Computed values

DFT-PBEsol predicts that the band of the skeletal bend at CH2 bonded to C and N (one mode per cell) at the reacting site after the step Hf(NEtMe)4 → Hf(NEtMe)3* + NEtMe* on bare Si(100), with buckled dimers (p(2×2)) (1.2 nm² cell) (remark: not checked against measurements; the product may have lower forms; rough, from few k-points) has an IR band intensity per simulation cell (sum over both field directions parallel to the surface) of 27 km/mol.